Computed values

Calculations on a W atom occupying a Hf lattice site (W_Hf) in Hf1 O4 Zr1 [Pc] (polar orthorhombic phase, Hf and Zr in alternate (001) planes, charge -1, spin 3/2, about C1 symmetry, nucleus: W with 6 O at 2.06 to 2.21 Å, part of the defect and with the most spin) with HSE06 (remark: transition-metal guests' couplings missed their lab check; the orbital term is left out, and may be large; the isotropic part lacks core polarization; in a test radical the isotropic part was over 25% off the all-electron value) yield an axial ¹⁸³W hyperfine coupling b (A∥ = a + 2b) of -2.72 MHz.